Simulation summary

## BF(a) + H(a) → HF(a) + B(a) on Rh(100)
r²SCAN+rVV10//rev-vdW-DF2 results
remark: not checked against measurements
reaction energy (each species adsorbed separately): 1.44 eV

## Al3Nb (I4/mmm, tetragonal), Hf(Al) defect, most favorable crystallographically distinct site
optB86b-vdW on r²SCAN geometries results
remark: not checked against measurements
solution energy (against bulk Hf and bulk Al): 0.84 eV